[r2SCAN meta-GGA] HfNb3 (Immm): shear modulus = 41 GPa, Young's modulus = 113 GPa
[r2SCAN meta-GGA] MnFeAl (P63/mmc): largest atomic moment = 3.48 μB, magnetisation = 1.73 T, size of the spin polarisation at Fermi level = 40 %, lead of parallel spins over the best other order = 27 meV per magnetic atom
[HSE06 hybrid DFT] cubic perovskite SrSiO3: theoretical least direct gap = 5.53 eV, theoretical band gap with spin-orbit coupling = 4.84 eV, density = 5.59 g/cm³, energy above competing phases = 310 meV/atom; vs experimental value: SrSiO3 (hexagonal SrSiO3): density 3.65 g/cm³ (single crystal)
[r²SCAN+rVV10] Er2MgTe4(310) surface (Fd-3m): surface energy = 0.64 J/m2
[r2SCAN meta-GGA] MnCo3 (Fm-3m), (111) surface: surface energy = 2.38 J/m2
[r2SCAN meta-GGA] ZrB (Cmcm) (remark: the magnetic order is undecided): net magnetic moment = 0.12 μB/atom
[r2SCAN meta-GGA] ZrFe2SiC(112) surface (Cmcm): adsorption energy of H by r2SCAN = -0.897 eV, adsorption energy of CO by r2SCAN = -2.11 eV, adsorption energy of H less that of CO by r2SCAN = 1.22 eV
[r2SCAN meta-GGA] CoIn3 (P4_2/mnm): formation energy = -0.01 eV/atom
[DD-r²SCANH with spin-orbit coupling] MgZnTeSe (R3m): theoretical band gap = 2.83 eV
[r2SCAN meta-GGA] Hf6Zr3N (P63/mcm): volume = 20.8 Å³/atom
[r2SCAN meta-GGA] LiNi5Si3 (P6_3/mcm): net magnetic moment = 0.00 μB/atom
[r2SCAN meta-GGA] BaLaGaO4 (P2_12_12_1), neutral point defect V_{O}: change of the net moment by a vacancy = 0.00 μB
[the study of doping limits (r²SCAN, against HSE06's band edges)] Ba2AgScO4 (P4/mmm): n-type doping limit below the conduction-band bottom = 0.858 eV, p-type doping limit above the valence-band top = 0.64 eV
[r2SCAN meta-GGA] CuGa2Te4 (I-4): bulk modulus = 35 GPa
[r2SCAN meta-GGA] Hf2TiN2(010) surface (C2/m): adsorption energy of F by r2SCAN = -2.624 eV
[r2SCAN meta-GGA] Sm2Ta3O8S2 (Pbam): formation energy = -3.06 eV/atom